Calculated properties

With transition-state theory on optB88-vdW//r²SCAN+rVV10, we obtain for the reaction OH* + ethanedithiol → C2H5S2* + H2O (ethanedithiol = 1,2-ethanedithiol) on amorphous SiO₂ with 4.1 OH per 100 Å² of surface (1.45 nm² cell, gas at 10 Pa) (remark: not checked against measurements; one patch of a glass that a learned potential made; the slab has a lower form) an Arrhenius activation energy for product desorption into the gas phase at 250 °C of 0.59 eV and a log10 of the desorption rate constant of the gaseous product in s⁻¹ at 250 °C of 10.5.
Calculations on the reaction O-H* + Ru(EtCp)(dmpd) → O-Ru(EtCp)* + Hdmpd (Ru(EtCp)(dmpd) = (2,4-dimethylpentadienyl)(ethylcyclopentadienyl)ruthenium) on amorphous HfO₂ with 6.7 OH per 100 Å² of surface (1.19 nm² cell, gas at 10 Pa) with transition-state theory on HSE06-D3(BJ)//r²SCAN+rVV10 (remark: not checked against measurements; one patch of a glass that a learned potential made) yield an Arrhenius activation energy for product desorption into the gas phase at 250 °C of 0.87 eV and a log10 of the desorption rate constant of the gaseous product in s⁻¹ at 250 °C of 11.7.
With transition-state theory on rev-vdW-DF2//r²SCAN+rVV10, we obtain for the reaction Ru(tmm)(CO)3 → Ru(tmm)(CO)2* + CO (Ru(tmm)(CO)3 = tricarbonyl(trimethylenemethane)ruthenium) on Si(100)-(2×1), with one H on each dimer atom (1.18 nm² cell, gas at 10 Pa) (remark: not checked against measurements; with estimated vibrations) an Arrhenius activation energy for product desorption into the gas phase at 250 °C of 0.11 eV and a log10 of the desorption rate constant of the gaseous product in s⁻¹ at 250 °C of 11.6.
Calculations on the reaction [CH3O3S]* + Ru(tmm)(CO)3 → [CH3O3S]Ru(tmm)(CO)2* + CO (Ru(tmm)(CO)3 = tricarbonyl(trimethylenemethane)ruthenium) at a full inhibitor layer of methanesulfonic acid (bound by MeSO3H + NH2* → CH3SO3* + NH3; 3.4 per nm²) on a-Si₃N₄ slab terminated by NH₂ (4.3 nm⁻²) and NH (4.3 nm⁻²) (1.16 nm² cell, gas at 10 Pa) with transition-state theory on ωB97M-V//r²SCAN+rVV10 (remark: not checked against measurements; its edge-sharing tetrahedra may be unusually reactive; one patch of a glass that a learned potential made; the slab has a lower form; with estimated vibrations) yield an Arrhenius activation energy for product desorption into the gas phase at 250 °C of 0.12 eV and a log10 of the desorption rate constant of the gaseous product in s⁻¹ at 250 °C of 12.4.
With transition-state theory on rev-vdW-DF2//r²SCAN+rVV10, we obtain for the reaction O-H* + Si(nPr)(OMe)3 → O-Si(nPr)(OMe)2* + MeOH (Si(nPr)(OMe)3 = trimethoxy(propyl)silane) on H/O/TiN(111) with a full O layer on the next-layer N sites and an H:O ratio of 1:3, H sitting on O (0.93 nm² cell, gas at 10 Pa) (remark: not checked against measurements) an Arrhenius activation energy for product desorption into the gas phase at 250 °C of 0.46 eV and a log10 of the desorption rate constant of the gaseous product in s⁻¹ at 250 °C of 11.1.
With transition-state theory on rev-vdW-DF2//r²SCAN+rVV10, we obtain for the reaction [C2H3O2]* + Ru(tmm)(CO)3 → [C2H3O2]Ru(tmm)(CO)2* + CO (Ru(tmm)(CO)3 = tricarbonyl(trimethylenemethane)ruthenium) at a full inhibitor layer of acetic acid (bound by AcOH + OH* → C2H3O2* + H2O; 5.4 per nm²), less one molecule per cell, on amorphous Al2O3 with 7.2 OH per nm² (1.11 nm² cell, gas at 10 Pa) (remark: not checked against measurements; one patch of a glass that a learned potential made; the reference layer relaxed to a lower form; the slab has a lower form; with estimated vibrations) an Arrhenius activation energy for product desorption into the gas phase at 250 °C of 0.26 eV and a log10 of the desorption rate constant of the gaseous product in s⁻¹ at 250 °C of 12.6.
With transition-state theory on rev-vdW-DF2//r²SCAN+rVV10, we obtain for the reaction C6H11O* + H2O → C6H12O + OH* at a full inhibitor layer of 3-hexyne (bound by hexyne + H* → C6H11*; 3.0 per nm²) on hydroxylated monoclinic ZrO₂(-111) facet bearing 4.5 bridging OH groups per square nanometer (1.33 nm² cell, gas at 10 Pa) (remark: r2SCAN+rVV10 missed its lab check on layers' densities and losses) an Arrhenius activation energy for product desorption into the gas phase at 250 °C of 0.73 eV and a log10 of the desorption rate constant of the gaseous product in s⁻¹ at 250 °C of 11.4.
With transition-state theory on r²SCAN+rVV10, we obtain for the reaction O-H* + Ru(EtCp)(dmpd) → O-Ru(EtCp)* + Hdmpd (Ru(EtCp)(dmpd) = (2,4-dimethylpentadienyl)(ethylcyclopentadienyl)ruthenium) on amorphous Ta₂O₅ with 4.7 OH per 100 Å² of surface (1.27 nm² cell, gas at 10 Pa) (remark: not checked against measurements; one patch of a glass that a learned potential made; the slab has a lower form; with estimated vibrations) an Arrhenius activation energy for product desorption into the gas phase at 250 °C of 1.89 eV, a log10 of the product desorption prefactor in s⁻¹ (250 °C) of 19.6 and a log10 of the desorption rate constant of the gaseous product in s⁻¹ at 250 °C of 1.4.
Calculations on the reaction Ru(EtCp)2 → C14H17Ru* + H* (by C-H scission, and then H2O leaves to the gas; Ru(EtCp)2 = bis(ethylcyclopentadienyl)ruthenium) at a full inhibitor layer of aniline (bound by aniline + OH* → C6H6N* + H2O; 3.6 per nm²), less one molecule per cell, on OH-terminated wz-CoO(0001), 5.7 bridge-bonded OH per nm², a model for cobalt's native oxide (1.40 nm² cell, gas at 10 Pa) with transition-state theory on HSE06-D3(BJ)//r²SCAN+rVV10 (remark: not checked against measurements; other bonds change too; the reference layer relaxed to a lower form; with estimated vibrations) yield an Arrhenius activation energy for product desorption into the gas phase at 250 °C of 1.24 eV and a log10 of the desorption rate constant of the gaseous product in s⁻¹ at 250 °C of 5.2.
Calculations on the reaction NH2* + aniline → NHPh* + NH3 on a-Si₂N₂O with NH₂, OH and NH surface densities of 1.7, 3.4 and 3.4 nm⁻² (1.18 nm² cell, gas at 10 Pa) with transition-state theory on optB88-vdW//r²SCAN+rVV10 (remark: not checked against measurements; its edge-sharing tetrahedra may be unusually reactive; one patch of a glass that a learned potential made; the slab has a lower form) yield an Arrhenius activation energy for product desorption into the gas phase at 250 °C of 0.32 eV and a log10 of the desorption rate constant of the gaseous product in s⁻¹ at 250 °C of 11.8.
With transition-state theory on HSE06-D3(BJ)//r²SCAN+rVV10, we obtain for the reaction Ru(EtCp)2 → C14H17Ru* + H* (by C-H scission, and then H2O leaves to the gas; Ru(EtCp)2 = bis(ethylcyclopentadienyl)ruthenium) at a full inhibitor layer of aniline (bound by aniline + OH* → C6H6N* + H2O; 4.2 per nm²), less one molecule per cell, on Cu₂O(100) with 5.6 bridging OH/nm² (model of native copper oxide) (1.43 nm² cell, gas at 10 Pa) (remark: not checked against measurements; with estimated vibrations) an Arrhenius activation energy for product desorption into the gas phase at 250 °C of 1.06 eV and a log10 of the desorption rate constant of the gaseous product in s⁻¹ at 250 °C of 6.2.
Calculations on the reaction [C6H5S]* + HfCp(NMe2)3 → NMe2* + [C6H5S]Hf(C5H5)(NMe2)2 (HfCp(NMe2)3 = (cyclopentadienyl)tris(dimethylamido)hafnium) at a full inhibitor layer of benzenethiol (bound by PhSH → C6H5S* + ½ H2; 5.4 per nm²), less one molecule per cell, on bare Cu(111) (1.48 nm² cell, gas at 10 Pa) with transition-state theory on optB88-vdW//r²SCAN+rVV10 (remark: not checked against measurements; a surface atom is drawn up, over an unknown barrier; the separated products may be too high; with estimated vibrations) yield an Arrhenius activation energy for product desorption into the gas phase at 250 °C of 1.57 eV and a log10 of the desorption rate constant of the gaseous product in s⁻¹ at 250 °C of 3.0.
With transition-state theory on r²SCAN+rVV10, we obtain for the reaction O-H* + Hf(NMe2)4 → O-Hf(NMe2)3* + HNMe2 (Hf(NMe2)4 = tetrakis(dimethylamido)hafnium) on amorphous InGaZnO₄ with 6.9 OH per 100 Å² of surface (1.16 nm² cell, gas at 10 Pa) (remark: not checked against measurements; a lower, reacted state exists; one patch of a glass that a learned potential made; the slab has a lower form) an Arrhenius activation energy for product desorption into the gas phase at 250 °C of 0.84 eV, a log10 of the product desorption prefactor in s⁻¹ (250 °C) of 18.7 and a log10 of the desorption rate constant of the gaseous product in s⁻¹ at 250 °C of 10.6.
With transition-state theory on rev-vdW-DF2//r²SCAN+rVV10, we obtain for the reaction O-H* + Ru(dmpd)2 → O-Ru(dmpd)* + Hdmpd (Ru(dmpd)2 = bis(2,4-dimethylpentadienyl)ruthenium) on amorphous TiO₂ with 4.1 OH per 100 Å² of surface (1.46 nm² cell, gas at 10 Pa) (remark: not checked against measurements; one patch of a glass that a learned potential made) an Arrhenius activation energy for product desorption into the gas phase at 250 °C of 1.67 eV and a log10 of the desorption rate constant of the gaseous product in s⁻¹ at 250 °C of 5.0.
Calculations on the reaction Ge-H* + Hf(NMe2)4 → Ge-Hf(NMe2)3* + HNMe2 (Hf(NMe2)4 = tetrakis(dimethylamido)hafnium) on hydrogen-passivated Si₀.₅Ge₀.₅(100)-(2×1) surface with a single H on every dimer atom (1.22 nm² cell, gas at 10 Pa) with transition-state theory on rev-vdW-DF2//r²SCAN+rVV10 (remark: not checked against measurements; one random arrangement of the alloy) yield an Arrhenius activation energy for product desorption into the gas phase at 250 °C of 0.53 eV and a log10 of the desorption rate constant of the gaseous product in s⁻¹ at 250 °C of 13.0.
Calculations on the reaction O-H* + MoOCl4 → O-MoOCl3* + HCl on model Ru native oxide: disordered RuO₂ overlayer on Ru(0001), 3.8 OH per nm² (1.57 nm² cell, gas at 10 Pa) with transition-state theory on optB88-vdW//r²SCAN+rVV10 (remark: not checked against measurements; its electronic state is in doubt; one patch of a glass that a learned potential made; other bonds change too; with estimated vibrations) yield an Arrhenius activation energy for product desorption into the gas phase at 250 °C of 0.44 eV and a log10 of the desorption rate constant of the gaseous product in s⁻¹ at 250 °C of 11.0.
Calculations on the reaction N-H* + MoCl5 → N-MoCl4* + HCl on AlN(0001) with 75% of the surface Al atoms bearing NH₂ and 25% bearing NH₃ (1.00 nm² cell, gas at 10 Pa) with transition-state theory on r²SCAN+rVV10 (remark: not checked against measurements; other bonds change too; the polar slab has an unscreened field) yield an Arrhenius activation energy for product desorption into the gas phase at 250 °C of 0.36 eV, a log10 of the product desorption prefactor in s⁻¹ (250 °C) of 14.5 and a log10 of the desorption rate constant of the gaseous product in s⁻¹ at 250 °C of 11.1.